{"compound": "gallium(III) nitride", "system": "Cd_Ga-V_N complex, charge +1, spin 1/2, about Cs symmetry, nucleus: Ga with 4 N at 1.93 to 1.99 Å, 5.16 Å from the atom with the most spin", "method": "HSE06", "remark": "this charge is never the stable one", "⁶⁹Ga quadrupole coupling constant [MHz]": 14.2, "η_EFG": 0.56, "spin density integrated over the atom's Voronoi cell [electrons]": 0.004, "s contribution to the site's PAW-sphere spin magnetisation [electrons]": 0.001, "Np↑ − Np↓ in the atom's PAW sphere [electrons]": 0.002, "d-projected spin magnetization within the atom's PAW sphere [electrons]": 0.001}
{"compound": "beta-gallia", "space_group": "C2/m, No. 12", "system": "Fe_Ga-Zn_Ga complex, charge +1, spin 3/2, on the Ga site with 4 O at a mean 1.84 Å and the Ga site with 6 O at a mean 2.00 Å, about C1 symmetry, nucleus: Ga with 6 O at 1.91 to 2.11 Å, 3.09 Å from the atom with the most spin", "method": "r²SCAN on HSE06 geometries", "remark": "the ground state is unsure", "⁶⁹Ga quadrupole coupling constant [MHz]": 19.0, "spin density integrated over the atom's Voronoi cell [electrons]": 0.003}